Computed values

HSE06 predicts that the (110) surface of Sc5CoGa4 in P4/mmm (6.8 Å film) (remark: doubtful: it includes the strain energy of another functional's geometry) has a specific surface energy of 1.37 J m⁻².

PBEsol predicts that a tetragonal Rh8Cu(110) slab in I4/mmm (16.9 Å thick) has a specific surface energy of 2.75 J m⁻².

SevenNet-0 (machine-learned potential) predicts that the (110) surface of SrCa2Al in P4mm (10.9 Å film) has a specific surface energy of 0.25 J m⁻².

r2SCAN gives an orthorhombic TiTaW2(010) slab in Imm2 (4.5 Å thick) a specific surface energy of 2.81 J m⁻².

r2SCAN predicts that a cubic RhNiCuGa(110) slab in F-43m (8.2 Å thick) has a specific surface energy of 1.87 J m⁻².

r2SCAN gives a tetragonal NbAu4(001) slab in I4/mmm (10.2 Å thick) a specific surface energy of 0.90 J m⁻².

r²SCAN+SOC gives a tetragonal Ca5RhPd4(110) slab in P4/mmm (9.9 Å thick) (remark: doubtful: it includes the strain energy of another functional's geometry) a specific surface energy of 0.88 J m⁻².

PET-MAD-S 1.6 (machine-learned potential) predicts that a tetragonal Fr2AsOF5(100) slab in I4mm (12.7 Å thick) has a specific surface energy of 0.18 J m⁻².

HSE06 predicts that the (11-20) surface of AgAsO3 in R-3 (9.8 Å film) (remark: doubtful: it includes the strain energy of another functional's geometry) has a specific surface energy of 0.35 J m⁻².

HSE06 gives a rhombohedral Mg2SeTe(11-20) slab in R-3m (8.0 Å thick) a specific surface energy of 0.51 J m⁻².

r2SCAN gives a tetragonal Sc5SnBi4(110) slab in I4/m (13.2 Å thick) a specific surface energy of 0.82 J m⁻².

PBEsol predicts that a rhombohedral La3P2(11-20) slab in R-3m (8.3 Å thick) has a specific surface energy of 1.04 J m⁻².

HSE06 gives a trigonal PdNiIn3(10-10) slab in P-3m1 (15.4 Å thick) (remark: doubtful: it includes the strain energy of another functional's geometry) a specific surface energy of 1.25 J m⁻².

r²SCAN+SOC gives a tetragonal HfTiTa2Ge2(100) slab in I4mm (3.8 Å thick) (remark: doubtful: it includes the strain energy of another functional's geometry) a specific surface energy of 2.32 J m⁻².

BEEF-vdW predicts that a monoclinic Cu2HgGeS3Te(010) slab in Cm (7.9 Å thick) (remark: doubtful: it includes the strain energy of another functional's geometry) has a specific surface energy of 0.29 J m⁻².

PBEsol gives a tetragonal Fe3Al5(110) slab in P4/mmm (8.3 Å thick) a specific surface energy of 2.08 J m⁻².

r²SCAN+D3(BJ) gives a monoclinic Cs2AuCdO(010) slab in P21/m (4.9 Å thick) a specific surface energy of 0.33 J m⁻².

PBEsol gives a tetragonal Nb6VPt(100) slab in I4/mmm (9.1 Å thick) a specific surface energy of 2.39 J m⁻².

WC gives an orthorhombic In4AlP2Sb3(010) slab in Imm2 (8.8 Å thick) (remark: doubtful: it includes the strain energy of another functional's geometry) a specific surface energy of 0.53 J m⁻².

N12 gives a monoclinic AuCuNi3Sn2(010) slab in Cm (9.8 Å thick) (remark: doubtful: it includes the strain energy of another functional's geometry) a specific surface energy of 1.16 J m⁻².

LDA predicts that a rhombohedral Y2PTe(11-20) slab in R-3m (8.1 Å thick) (remark: doubtful: it includes the strain energy of another functional's geometry) has a specific surface energy of 1.33 J m⁻².

PET-MAD-S 1.6 (machine-learned potential) predicts that a tetragonal FrLiPo(100) slab in P4/nmm (15.4 Å thick) has a specific surface energy of 0.28 J m⁻².

SOGGA predicts that a monoclinic Sc3Ir2Ga4(110) slab in C2/m (7.8 Å thick) (remark: doubtful: it includes the strain energy of another functional's geometry) has a specific surface energy of 1.82 J m⁻².

r2SCAN gives the (10-10) surface of HfAu2Al in P63/mmc (7.6 Å film) a specific surface energy of 1.72 J m⁻².

r2SCAN predicts that the (100) surface of CuIrS2 in P2/m (11.8 Å film) has a specific surface energy of 0.94 J m⁻².

vdW-DF3-opt2 gives a hexagonal Sc3RhAl3Si2(10-10) slab in P-62m (5.7 Å thick) (remark: doubtful: it includes the strain energy of another functional's geometry) a specific surface energy of 1.73 J m⁻².

PBEsol predicts that the (111) surface of UIr3 in Pm-3m (11.6 Å film) has a specific surface energy of 2.40 J m⁻².

LDA gives a hexagonal Ag5Se(10-10) slab in P-62m (17.5 Å thick) (remark: doubtful: it includes the strain energy of another functional's geometry) a specific surface energy of 0.98 J m⁻².

PET-OMAD-S (machine-learned potential) gives a rhombohedral Ga3AlN2P2(11-20) slab in R3m (7.0 Å thick) a specific surface energy of 0.62 J m⁻².

PBEsol gives a tetragonal AlB2N2P(100) slab in I-4m2 (8.9 Å thick) a specific surface energy of 1.47 J m⁻².

HSE06 predicts that a trigonal CsK2At3(10-10) slab in P-3m1 (4.5 Å thick) has a specific surface energy of 0.16 J m⁻².

HSEsol predicts that an orthorhombic Sr2IrO3(100) slab in Immm (5.5 Å thick) (remark: doubtful: it includes the strain energy of another functional's geometry) has a specific surface energy of 1.46 J m⁻².